First-principles data

Ba4SnSiTe8 (Pm) was studied in r2SCAN+rVV10, where its E_f equals -1.27 eV atom⁻¹.